{"formula": "Cu4MgNiGa2S8", "sg": "I-4m2, no. 119", "xc": "r2SCAN", "theoretical energy gap [eV]": 0.0}
{"formula": "Ni3Pt7(310) slab", "sg": "C2/m, no. 12", "xc": "r2SCAN", "γ_surf [J/m^2]": 1.8}
{"formula": "Mg4ZrN4", "sg": "Cmcm, no. 63", "xc": "HSE06", "theoretical energy gap [eV]": 2.9}
{"formula": "Mg2IrTcO6", "sg": "R3, no. 146", "xc": "r2SCAN", "elastic shear modulus [GPa]": 87, "modulus of elasticity [GPa]": 228}